Computed values

tetragonal KCaFe4P4 in P4/mmm, No. 123 / DFT (PBEsol) / energy of formation: -0.8 eV per atom
NaSr2Ge3O8(OH) in P-1 / r2SCAN meta-GGA / energy of formation: -2.2 eV per atom